DFT results

1. SiO2 [P3_121], α-quartz structure, uniaxial tension along [2-1-10], all other stress components relaxed: r2SCAN meta-GGA distance between the Si-O neighbours that the load stretches most (at 0% tensile strain) 1.617 Å, distance between the Si-O neighbours that the load stretches most (at 1% tensile strain) 1.617 Å, distance between the Si-O neighbours that the load stretches most (at 2.5% tensile strain) 1.617 Å, distance between the Si-O neighbours that the load stretches most (at 5% tensile strain) 1.620 Å, distance between the Si-O neighbours that the load stretches most (at 7.5% tensile strain) 1.625 Å, distance between the Si-O neighbours that the load stretches most (at 10% tensile strain) 1.634 Å